First-principles data

Crystal  Case  Theory  Remark  Result
SiH/Cu(111)  -  RPBE//rev-vdW-DF2  the same calculation in rev-vdW-DF2 missed its lab check  ΔE_form (ref. SiH4(g) and H2(g)) 0.30 eV
O2_i molecule in a-In-Ga-Zn-O at an In:Ga:Zn atomic ratio of 4:1:1  adjacent to a void, where the 0 charge state is a spin-triplet O2 molecule with one O coordinated to In at 2.49 Å and the other to no cation, E_F at the conduction band edge, with respect to gaseous O2  DD-PBE0  a learned potential made the glass; not checked against measurements, and a related check on crystals missed; without dispersion; one site in one model; includes a lasting rearrangement of the glass  E_form, charge state -1 0.52 eV
SiHCl2 on Si-terminated tetragonal WSi2(112)  -  r2SCAN+rVV10//rev-vdW-DF2  the same calculation in rev-vdW-DF2 missed its lab check; some starts fell apart, so it may be short-lived  ΔE_f (vs. HCl(g), SiH4(g), H2(g)) -2.79 eV
CN adspecies on the Si termination of NbSi2(10-12)  -  RPBE//rev-vdW-DF2  the same calculation in rev-vdW-DF2 missed its lab check  ΔE_f (vs. CH4(g), NH3(g), H2(g)) 2.49 eV
fluorine substituting for oxygen in amorphous indium gallium zinc oxide (In:Ga:Zn = 1:3:6)  oxygen position formerly bound to gallium (1.79 Å) and zinc (1.90, 2.00 Å), electron chemical potential at the CBM, atomic references ½F2 and ½O2  HISS  a learned potential made the glass; not checked against measurements; one site in one model  E_form, charge state -1 0.34 eV
CH-precovered Ir(111) (7.8 CH per nm²) with adsorbed CH2  in-plane cell area 1.03 nm²  rev-vdW-DF2  this method missed its lab check on clean surfaces  ΔE_form (ref. CH4(g) and H2(g)) 0.95 eV
Hf(NH)F* on Hf/N-terminated HfN(100)  -  rev-vdW-DF2  this method missed its lab check  ΔE_f [Hf(s), HF(g), NH3(g), H2(g) reference] -3.23 eV
cyclic surface species [CH2CH2CHCHCH] on the Si termination of TaSi2(10-12)  -  optB88-vdW//rev-vdW-DF2  the same calculation in rev-vdW-DF2 missed its lab check  ΔE_form (ref. CH4(g) and H2(g)) 4.17 eV
O interstitial in amorphous In-Zn-O (In:Zn = 1:3)  averaged across sites, E_F at the CBM, relative to half the O2 energy  HSE06 (relaxed in HSE06)  a learned potential made the glass; not checked against measurements, and a related check on crystals missed  E_form, charge state 0 0.82 eV; E_form, charge state -1 0.71 eV; E_form, charge state -2 -0.28 eV
CHCHCHCHCHCH/Co(0001)  -  rev-vdW-DF2  this method missed its lab check  ΔE_form (ref. CH4(g) and H2(g)) 5.29 eV
cyclo[C(CH2CH3)CCHCHCH] adsorbed on Ru(10-15)  -  r2SCAN+rVV10//rev-vdW-DF2  the same calculation in rev-vdW-DF2 missed its lab check  ΔE_form (ref. CH4(g) and H2(g)) 5.24 eV
PH2 adspecies on the Al termination of RuAl(100)  -  RPBE//rev-vdW-DF2  the same calculation in rev-vdW-DF2 missed its lab check  ΔE_form (ref. PH3(g) and H2(g)) -0.72 eV
chlorine substituting for oxygen in amorphous indium gallium zinc oxide (In:Ga:Zn = 2:3:1)  O site coordinated by one Ga (1.86 Å), one Zn (2.05 Å) and two In (2.10, 2.30 Å) in the pristine host, Fermi level at CBM, relative to ½Cl2 and ½O2  DD-PBE0  a learned potential made the glass; not checked against measurements; one site in one model; the ion has left its site, so it's more like an interstitial near a neutral vacancy  E_form, charge state -1 2.92 eV
vacant Nb site in amorphous NbN  site-averaged  DFT (r2SCAN)  not checked against measurements; a learned potential made the glass; sites were chosen for an easy hop of the host's atom  vacancy formation energy with μ_Nb = E_bulk(Nb) 1.42 eV
MoCpN adsorbed on Mo/N-terminated β-Mo2N(001)  -  optB88-vdW//rev-vdW-DF2  the same calculation in rev-vdW-DF2 missed its lab check  ΔE_f [Mo(s), CH4(g), NH3(g), H2(g) reference] 4.45 eV
SiH2Cl surface species on the mixed Ni–Si termination of NiSi(111) with cyclopentadienyl (Cp) preadsorbed at an areal density of 1.9 nm⁻²  in-plane cell area 1.54 nm²  optB88-vdW//rev-vdW-DF2  the same calculation in rev-vdW-DF2 missed its lab check on clean surfaces  ΔE_f (vs. SiH4(g), HCl(g), H2(g)) -1.97 eV